## BVC2 [#186]
PET-OMat-S (machine-learned potential) results
heat of formation: 0.44 eV/atom

## Cs2LiBiCl6 [#123]
DFT-PBE results
heat of formation: -1.74 eV/atom

## Ta3Cr3C4 [#156]
DFT (LDA) results
remark: doubtful: it includes the strain energy of another functional's geometry
heat of formation: -0.20 eV/atom

## HfZrTiN3 [#164], P-3m1 order with 33% unlike pairs
PET-OMAD-S (machine-learned potential) results
heat of formation: -1.93 eV/atom